Computed values

Q: What does HSE06 hybrid DFT give for the Sc-Hf-Zr-Ir compound Sc3Hf2ZrIr6 (C2/m, no. 12)?
A: The calculated VBM–CBM gap is 0.00 eV.

Task: estimate the HISS+SOC result for Pb3SnSeTe3 (P4/mmm) (+2% biaxial strain in the (001) plane).
Answer: calculated direct gap E_g,dir 0.380 eV, strain energy per atom 9.954 meV per atom and mean in-plane normal stress in the tension-positive convention 2.307 GPa

Task: estimate the DFT (PBEsol) result for ZnSiN2 (R-3m, no. 166).
Answer: directional harmonic mean hole mass ⟨1/m_h*⟩⁻¹ 0.666 m0, polycrystalline shear modulus in the Voigt-Reuss-Hill approximation 125.8 GPa, modulus of elasticity (Hill average) 323.4 GPa, elastic stiffness coefficient c11 545.4 GPa and elastic stiffness coefficient c12 132.9 GPa

Q: What does r2SCAN meta-GGA give for the Nb-Co-Mo compound NbCoMo4 (Cmm2, no. 35) (biaxially strained by +0.8% in the (001) plane)?
A: The atomic volume is 15.2 Å3/atom.